Calculated properties

Compound  Symmetry  Functional  Bulk modulus B<sub>0</sub> [GPa]
TiBH  R-3m  r2SCAN meta-GGA  206